{"formula": "monoclinic HfO2", "case": "substitutional La impurity at the Hf site (La_Hf), charge +2, spin 3/2, about C1 symmetry", "xc": "PBEsol on HSE06 geometries", "remark": "a lower, rearranged state exists", "N↑ − N↓ summed over all Hf atoms [electrons]": -0.09, "N↑ − N↓ summed over all La atoms [electrons]": 0.05, "N↑ − N↓ summed over all O atoms [electrons]": 3.04}
{"formula": "NiSi", "sg": "Pnma", "case": "(100) surface, outer planes as cut: Si/Ni/Ni/Si at depths of 0.0/0.9/1.0/1.9 Å, axes: 5.2 × 3.4 × 5.6 Å", "lab value": "NiSi (Pnma): work function 4.84 eV", "xc": "r²SCAN+rVV10//rev-vdW-DF2", "remark": "not checked against measurements", "workfunction [eV]": 4.99}